rev-vdW-DF2 run on the reaction CCHC(O)CHCCHC* → CCHCCHCO* + CHC* on Ru(0001) finished: transition-state C–C bond length for the bond being broken = 2.10 angstrom, magnitude of the imaginary frequency at the transition state in the rigid-slab approximation = 341 cm⁻¹, net adsorbate charge at the transition state from Bader analysis = -1.80 e, E_ZPE(TS) − E_ZPE(IS) = -0.10 eV
rev-vdW-DF2 run on cyclo[CCCHCHCHCH](ads) → CHCHCHCHCC(ads) on Mo(111) finished: transition-state C–C bond length for the bond being broken = 2.02 angstrom, magnitude of the imaginary frequency at the transition state in the rigid-slab approximation = 381 cm⁻¹, net adsorbate charge at the transition state from Bader analysis = -1.98 e, E_ZPE(TS) − E_ZPE(IS) = -0.08 eV